Calculated properties

Calculations on AlNb₂C₂ [No. 71] with hybrid DFT (HSE06) yield a DOS near E_F (about ±0.2 eV) of 0.348 states/eV per atom.